First-principles data

TiSi2 [Cmcm], interstitial S, under 1 bar each of H2S and H2, if no compound forms by PBEsol on rescaled r2SCAN geometries (remark: not checked against measurements) => log10 of the equilibrium concentration of dissolved S in atoms per host atom at 100 °C -66.6, log10 of the equilibrium concentration of dissolved S in atoms per host atom at 400 °C -38.1, log10 of the equilibrium concentration of dissolved S in atoms per host atom at 800 °C -24.8